Computed values

Sr8Ca in I4/mmm, No. 139, (101) face, 10.6 Å film | TASK | work function φ: 2.18 eV
Fe2NiTe2, substitutional vanadium impurity at the Fe site in a sheet, 1 in 8 | DFT-PBEsol | work function φ: 4.19 eV
SrBiSe2F, Ti substituting for Bi in a sheet, 1 in 4 | r2SCAN+rVV10 (remark: doubtful) | work function φ: 4.42 eV
W3Te4, slab cut parallel to the (10-11) plane, about 14 Å thick | DFT (r2SCAN) | work function φ: 4.85 eV
Pd3CuIn2 in P4/mmm, No. 123, (110) face, 4.6 Å film | DFT (r2SCAN) (remark: doubtful) | work function φ: 4.54 eV
Bi4Sb2SeTe8, substitutional Ge impurity at the Sb site in a sheet, 1 in 4 | hybrid DFT (HSE06) | work function φ: 5.37 eV
Zr3Ga7 in C2/m, No. 12, (100) face, 15.0 Å film | DFT-PBEsol | work function φ: 4.03 eV
Ta2MoS5Se in Cm, No. 8, 2D sheet, 2 layers | HSE06+D3(BJ) (remark: doubtful) | work function φ: 6.08 eV
BaAgF6 in C2/m, No. 12, (010) face, 11.5 Å film | MS-PBEl | work function φ: 7.50 eV
NbW8 in I4/mmm, No. 139, (100) face, 19.0 Å film | DFT (r2SCAN) | work function φ: 4.36 eV
Pd5Ag4 in I4/mmm, No. 139, (100) face, 8.4 Å film | hybrid DFT (HSE06) | work function φ: 4.57 eV
CaPdAuAg in I-4m2, No. 119, (100) face, 8.3 Å film | DFT (r2SCAN) | work function φ: 3.32 eV
ScS (scandium monosulfide) in P6_3/mmc, No. 194, (10-10) face, 9.2 Å film | HISS | work function φ: 3.43 eV
Zr2MoGe6 in C222, No. 21, (001) face, 13.7 Å film | hybrid DFT (HSE06) | work function φ: 3.55 eV
La4BBrCl4 in C2/m, No. 12, (100) face, 8.6 Å film | r2SCAN+SOC | work function φ: 2.76 eV
Pd5Se2 in C2/c, No. 15, (001) face, 13.6 Å film | hybrid DFT (HSE06) | work function φ: 5.12 eV
MgNi2In4 in R-3m, No. 166, (10-11) face, 11.1 Å film | HSE12s | work function φ: 3.86 eV
Mg2PtSn in P6_3/mmc, No. 194, (0001) face, 12.6 Å film | DFT-PBEsol | work function φ: 2.71 eV
Rh2In3 in P-3m1, No. 164, (0001) face, 16.4 Å film | TASK | work function φ: 4.21 eV
CaInN, slab cut parallel to the (100) plane, about 11 Å thick (on the ordered crystal's own axes) | HISS (remark: doubtful) | work function φ: 3.06 eV
Cu4Zn3Al2 in P-3m1, No. 164, (10-10) face, 7.2 Å film | DFT-PBEsol (remark: doubtful: the cells may differ in a second way, such as a distortion that only some of them made, so their differences needn't come from the stated change) | work function φ: 4.43 eV
ScAuIn in P-62m, No. 189, (10-10) face, 17.6 Å film | hybrid DFT (HSE06) | work function φ: 4.38 eV
ScPtGe in Pnma, No. 62, (001) face, 14.8 Å film | HSE03 | work function φ: 3.51 eV
La2RuCo3 in P63/mmc, (10-10) surface, 13.3 Å film | DFT (r2SCAN) (remark: doubtful) | work function φ: 2.25 eV